Computed values

Ge₂O₃, atomically thin sheet
functional: DFT-HSE06
length of lattice vector a: 4.847 Å
thickness d from the bottommost to the topmost atom: 4.082 Å